Compound & System & Theory & Remark & E_ads of the molecule (negative = bound) [eV] \\
\hline
amorphous SiO2 with 4.1 OH/nm² & MoCl5 adsorbed on a full inhibitor layer of (dimethylamino)trimethylsilane (bound by SiMe3(NMe2) + H* → SiC3H9* + C2H7N; 2.8 per nm²), A = 1.45 nm² per cell & rev-vdW-DF2//r²SCAN+rVV10 & not checked against measurements; one patch of a glass that a learned potential made; the slab has a lower form & -0.51 \\